Computed values

According to WC, a chlorine-on-fluorine substitution (4-fold site) in NaF₃ (space group R3̄m) (1/24 substitution) has a substitution energy of 0.8 eV.

At the HSE06 level, a mercury-on-silver substitution (site 1 of 2) in AlTlAg₂S₄ (space group I4̄) (1/8 substitution) (remark: doubtful: it includes the strain energy of another functional's geometry) shows a substitution energy of 1.0 eV.